CuSrGe (space group I4$_1$md), (1 1 0) surface plane, film 12.1 angstroms in thickness by LDA -> density of states within about 0.2 eV of the Fermi energy 0.638 states/eV per atom
AlZr$_2$HfC (space group Cmc2$_1$) by PET-OMat-S (machine-learned potential) -> aggregate shear-wave velocity V$_S$ 3.265 km s⁻¹, Θ$_D$ (elastic) 412.7 K